First-principles data

Within MACE-MPA-0+D3(BJ) (machine-learned potential), ordered Si0.5Ge1.5CO2 (C2, No. 5) is found to have a VRH shear modulus G of 43.43 GPa, a polycrystalline Young's modulus (Hill) of 110.9 GPa, a frequency of the highest optical mode at Γ in the computed cell of 730.4 cm⁻¹, an energy relative to the composition-weighted average of Ge2CO2 and Si2CO2 in their I-4m2 forms of -11.54 meV/atom and a Poisson's ratio (Voigt–Reuss–Hill average) of 0.277.
V(Sn)^× in Ti3Sn (Pm-3m, No. 221) (32-atom supercell, Sn-rich conditions) was studied in PET-OMat-S (machine-learned potential), where its formation energy E_f equals 3.38 eV.
Within PBEsol, ordered Cd0.5Zn0.5S0.75Te0.25 (11-20) (P3m1, No. 156) (thickness t = 8.1 Å) is found to have an ionization energy of 5.44 eV.
CdZnTe2 (P3m1) was studied in PBE0@PBE, where its calculated minimum direct band gap equals 2.182 eV.
NaBiSSe (R3m, No. 160) was studied in PBE (remark: doubtful: it includes the strain energy of another functional's geometry), where its formation energy equals -0.74 eV atom⁻¹.
2H-aluminum nitride (10-10) (thickness t = 5.4 Å) was studied in PBEsol, where its surface energy per unit area equals 2.16 J/m2.
ordered Cs0.25K0.75AgO (Imm2, No. 44) was studied in LDA, where its frequency of the highest optical mode at Γ in the computed cell equals 533.8 cm⁻¹ and its energy relative to the composition-weighted average of CsAgO and KAgO in their I4/mmm forms equals 22.32 meV/atom.
Pt2GaSb (100) (Pmn21, No. 31) (thickness t = 5.7 Å) was studied in PBEsol, where its surface energy per unit area equals 1.24 J/m2.
A neutral Si-on-Ge antisite in SnSi3Ge4 (P-43m) (32-atom cell, from the pure elements) was studied in PBEsol, where its formation energy E_f equals 0.03 eV.
V(Al)^× (site 1 of 5) in CuAl7 (P2/m, No. 10) (32-atom supercell, Cu-rich conditions) was studied in r2SCAN (remark: doubtful), where its formation energy E_f equals 0.72 eV.
Cu(i)^× in β-silver telluride (P21/c, No. 14) (periodic cell with 24 atoms) was studied in r2SCAN, where its density of states within about 0.4 eV of the Fermi energy equals 0.124 states/eV per atom.
The (001) surface of CsGaS2-mC16 (C2/c) (5.5 Å film) was studied in PBEsol (remark: doubtful: it includes the strain energy of another functional's geometry), where its surface energy per unit area equals 0.41 J/m2.
Within PBEsol, Se(Sb)^× in a sheet of ScSbSeTe2 (periodic cell with 35 atoms) is found to have a calculated maximum bandgap in the neighbourhood of the Fermi energy of 0.523 eV and a calculated gap between the highest occupied and lowest unoccupied levels of 0.000 eV.
Within PBE, ordered Ge0.5Si0.5O2 (010) (Cmmm, No. 65) (thickness t = 12.3 Å) (remark: doubtful: it includes the strain energy of another functional's geometry) is found to have a surface energy per unit area of 0.85 J/m2.
PtNiGeSi (P21/m, No. 11) was studied in PET-OMat-S (machine-learned potential), where its min. optical phonon freq. at Γ (imag. as negative) equals 81.17 cm⁻¹.
Within PBE+D3(BJ), MoReSe4 (Cm, No. 8) is found to have an average volume per atom of 19.6 Å3/atom.
bcc mercury (001) (thickness t = 3.8 Å) was studied in PBE, where its surface energy per unit area equals 0.07 J/m2.
MoAl12 (001) (Im-3, No. 204) (thickness t = 3.8 Å) was studied in PBE, where its mean nearest-neighbour distance equals 2.687 Å, its z_max − z_min of the slab's atomic positions equals 2.751 Å and its shortest nearest-neighbor distance equals 2.669 Å.
Al(Sn) in ordered Sn0.5Ge0.5N (Ima2, No. 46) (substituted fraction x = 1/8) was studied in r2SCAN, where its calculated maximum bandgap in the neighbourhood of the Fermi energy equals 0.253 eV and its calculated gap between the highest occupied and lowest unoccupied levels equals 0.198 eV.
Within LDA, N(C) (next to 6 Nb) in HfNbAlC (P-3m1, No. 164) (substituted fraction x = 1/8) is found to have a density of states within about 0.4 eV of the Fermi energy of 0.360 states/eV per atom.
A 2D sheet of ordered InSe0.75S0.25 (Cm, No. 8) (2L) was studied in PBE+D3(BJ), where its calculated energy band gap equals 1.11 eV.
V(Nb)^× (site 2 of 4) in ordered NbAs0.25P0.75 (Cm, No. 8) (periodic cell with 24 atoms) was studied in PBE, where its density of states within about 0.4 eV of the Fermi energy equals 0.522 states/eV per atom.
Within PET-OMat-S (machine-learned potential), In3Ga3AsSb5 (Cm, No. 8) is found to have an average volume per atom of 32.0 Å3/atom.
Sr3ZrTiRuO9 (P3m1) was studied in r2SCAN, where its average volume per atom equals 12.7 Å3/atom.